First-principles data

## O₄PbZr in I4₁/a, tetragonal
AM05 results
remark: doubtful: it includes the strain energy of another functional's geometry
formation energy from the elements: -2.07 eV atom⁻¹

## AuTa₃ in P4/mmm, tetragonal
HSE06 hybrid DFT results
average DOS within approximately ±0.2 eV of the Fermi level: 0.641 states/eV per atom
average Fermi velocity: 4.791 10⁵ m/s

## Tl2HSCl in P4mm
HSE06 hybrid DFT results
lowest Γ-point phonon frequency excluding acoustic modes (imaginary reported as negative): -113.6 cm⁻¹

## Ni₃Pt in R3̄m, rhombohedral
DFT (PBEsol) results
atomic volume: 11.7 A^3/atom

## AuBiPt₆ in Fm3̄m, cubic
PET-OMat-S (machine-learned potential) results
formation energy from the elements: -0.01 eV atom⁻¹

## BrFr₂I₅Rb₄ in C2/m, monoclinic
r2SCAN meta-GGA results
remark: doubtful
hole eff. mass (directional harmonic avg.): 1.539 m_0

## Mg₂S₃Se₃Zn₄ in P2/m, monoclinic
DFT (PBEsol) results
lowest Γ-point phonon frequency excluding acoustic modes (imaginary reported as negative): -125.0 cm⁻¹

## VH in Cccm
DFT-LDA results
average DOS within approximately ±0.2 eV of the Fermi level: 0.335 states/eV per atom
average Fermi velocity: 4.265 10⁵ m/s

## MgO₄Sc₂ in Cmcm, orthorhombic
DFT-LDA results
remark: doubtful: it includes the strain energy of another functional's geometry
formation energy from the elements: -3.77 eV atom⁻¹

## Al₃As₂GaP₂ in Amm2, orthorhombic
r2SCAN meta-GGA results
lowest Γ-point phonon frequency excluding acoustic modes (imaginary reported as negative): 81.40 cm⁻¹
average electronic part of the relative permittivity: 8.366
orientationally averaged refractive index in the long-wavelength limit: 2.892

## AgCdLaSb₂ in P3m1, trigonal
PET-OMAD-S (machine-learned potential) results
remark: without LO-TO splitting
highest Γ-point phonon frequency: 149 cm⁻¹

## C₃Hf₄N in Pm3̄m, cubic
MS2 results
atomic volume: 12.0 A^3/atom